{"compound": "aqueous equilibrium [In(H2O)6]³⁺ + P2O7⁴⁻ ⇌ [In(HP2O7)(OH)(H2O)3]⁻ + 2 H2O", "system": "ligand, in any protonation state: pyrophosphate", "method": "ωB97M-V/C-PCM//B3LYP-D4 with no outer waters", "remark": "the same calculation in ωB97M-V/SMD missed its lab check", "log10 of the binding constant at 25 °C": 71.8}
{"compound": "Al (aluminium)", "space_group": "#225", "system": "Li replacing Al at the peak of the γ-surface path for a 1/6[112̄] displacement on (111)", "method": "DFT-r2SCAN", "remark": "not checked against measurements", "segregation energy (on the site nearest the fault plane, negative if bound) [eV]": -0.029, "change in the fault energy per 1% of sites (estimated for a dilute random solution) [mJ/m²]": -1.4}
{"compound": "Cl-transfer step from adsorbed SiCl₃CH₃ to the W(110) surface, SiCl₃CH₃* → SiCl₂CH₃* + Cl*", "method": "harmonic transition-state theory on rev-vdW-DF2", "remark": "this method missed its lab check on barriers", "log10 of the forward rate constant in s⁻¹ (200 °C)": 10.5, "log10 of the forward rate constant in s⁻¹ (300 °C)": 10.8, "log10 of the forward rate constant in s⁻¹ (400 °C)": 11.0, "log10 of the backward rate constant in s⁻¹ (300 °C, per site at unit coverages)": -10.0, "log10 of the reaction probability per collision from the gas (300 °C)": -0.4}
{"compound": "OH-containing amorphous SiO₂ (OH/Si molar ratio 1/6, cell composition Si₃₆O₇₅H₆)", "system": "reaction Si-O + NH3 → Si-NH2 + H-O of one molecule with one Si-O bond, mean from a sample of 3 typical bonds", "method": "r2SCAN+rVV10", "remark": "this method missed its lab check on reaction energies; the glass is a bond-switching model", "reaction energy (from the free gas and the empty glass, negative if favourable) [eV]": 0.91}
{"compound": "gas-phase ligand exchange between Al(N(CH₃)₂)3 and SiH₄ yielding Al(N(CH₃)₂)2(SiH₃) and HN(CH₃)₂", "method": "ωB97X-D3(BJ)", "reaction entropy at 298 K and 1 bar [J/(mol K)]": 56.1, "zero-point contribution to the reaction enthalpy [kJ/mol]": 9.3}
{"compound": "orthorhombic HfO2(100) on amorphous SiO2", "system": "O atom (bonded to 1 O at 1.42 Å and 2 Hf at 2.03 to 2.16 Å; bonded to the added O; 0.1 Å into the orthorhombic HfO2 from the interface) at interstitial O (charge 0; 1.3 Å into the amorphous SiO2 from the interface) in a stack", "method": "r2SCAN ΔSCF on HSE06 geometries", "remark": "atoms' shifts narrowly missed their lab check; one small model of the interface", "core-level O 1s binding-energy shift (relative to the same atom without the defect) [eV]": 1.48}
{"compound": "C-doped t-ZrO₂ (P42/nmc, 6.25% C on cation sites)", "system": "no applied stress, one SQS realization with cell contents Zr₃₀C₂O₆₄", "method": "DFT (LDA)", "remark": "the same calculation in r2SCAN+rVV10 missed its lab check; the tetragonal cell is distorted, and is tetragonal only on average", "energy relative to the polar Pca21 phase [meV per formula unit]": 2.8}
{"compound": "Σ7 (321)[-111] symmetric tilt grain boundary in fcc Rh", "method": "PBEsol + Landauer transport", "remark": "the same calculation in r2SCAN missed its lab check", "specific resistance [fΩ m²]": 0.508, "mean electron reflection probability [%]": 53.8, "Landauer conductance per area [×10¹⁵ S/m²]": 1.060}